DFT results

## SnGeSi₄N₈ in Pm, C_N (site 3 of 8), 1 of 16 replaced
SCAN results
remark: doubtful
calculated largest gap near E_F: 1.446 eV

## PbCdTe2 in R-3m
DFT-PBE results
K_0: 43 GPa

## tantalum hemicarbide in R3̄m, (101̄1) slab, 13.2 Å thick film
r2SCAN+SOC results
remark: doubtful: the cells may differ in a second way, such as a distortion that only some of them made, so their differences needn't come from the stated change
E_vac − E_F: 4.22 eV

## W₂SSeTe₂ in P3m1, neutral Va_W (next to 3 S and 3 Se), 24 atoms per supercell
rev-vdW-DF2 results
remark: doubtful: the moment doesn't fit the electron count, so bands are partly filled on this k-mesh
total spin moment m_s of the cell: 0.526 μB
max. atomic spin moment m_s: 0.051 μB